According to RPBE, cubic Tl [Im-3m, no. 229] has an average electron speed at the Fermi level of 12.22 10⁵ m/s.